DFT results

trigonal GdTiTaO6 [P312], temperature: 300 by hybrid DFT (HSE06) => fraction of the scattering of heat-carrying phonons arising from four-phonon (4ph) processes in an HSE06 Boltzmann transport calculation at 300 K 15.6 %, phonon mean free path at which the normalized cumulative κL reaches 0.5 (BTE with HSE06, T = 300 K) 8.1 nm
spinel MgRh2O4 [Fd-3m], temperature: 300 by r2SCAN+U => lattice thermal conductivity along the most conductive direction at 300 K (BTE, r2SCAN+U) 55.97 W m⁻¹ K⁻¹, average lattice thermal conductivity of the isotopically pure crystal at 300 K (BTE, r2SCAN+U) 56.26 W m⁻¹ K⁻¹, 4-phonon to total scattering rate ratio τ_4ph⁻¹/τ_tot⁻¹ for heat-carrying modes (phonon BTE, r2SCAN+U, 300 K) 2.6 %, MFP above which phonons contribute half of κL at 300 K from the Boltzmann transport equation with r²SCAN+U 205.8 nm, κL along a at 300 K (BTE, r2SCAN+U) 55.97 W m⁻¹ K⁻¹, lattice thermal conductivity along the b axis at 300 K (BTE, r2SCAN+U) 55.97 W m⁻¹ K⁻¹